Calculations on a two-dimensional structure of As1 Br1 Zr1 (two monolayers in the same orientation, arsenic above bromine) with PBE+D3(BJ) yield an a-axis lattice constant of 3.778 angstrom, a mean nearest-neighbor separation of 2.691 angstrom, an out-of-plane distance between the outermost atoms of 10.04 angstrom and a center-to-center interlayer distance of 6.751 angstrom. With LDA, we obtain for a two-dimensional structure of Te2 V1 (bilayer, parallel stacking, Te above a hollow site) a work function of 5.25 eV.